First-principles data

According to DD-PBE0 on HSE06 geometries, a Fe dopant on a Hf site ($\mathrm{Fe_{Hf}}$) in m-HfO$_2$ (charge +2, spin 3, about C1 symmetry, nucleus: O with 1 Fe at 1.80 Å and 2 Hf at 2.16 to 2.18 Å, 1.8 Å from the atom with the most spin) (remark: a lower, rearranged state exists) has an isotropic ¹⁷O hyperfine coupling a of -5.02 MHz, an axial ¹⁷O hyperfine coupling b (A∥ = a + 2b) of -3.58 MHz, a quadrupole coupling eQVzz/h of ¹⁷O of -4.88 MHz and a net spin on the atom (in its Voronoi cell) of 0.147 electrons.
According to r2SCAN on HSE06 geometries, a Sc dopant on a Si site ($\mathrm{Sc_{Si}}$) in alpha-quartz SiO$_2$ (charge +1, spin 1, about C1 symmetry, nucleus: O with 1 Si at 1.67 Å and 1 Sc at 2.18 Å, 2.9 Å from the atom with the most spin) (remark: a lower, rearranged state exists; in a test radical the isotropic part was over 25% off the all-electron value) has an isotropic ¹⁷O hyperfine coupling a of -45.2 MHz and an axial ¹⁷O hyperfine coupling b (A∥ = a + 2b) of -56.7 MHz.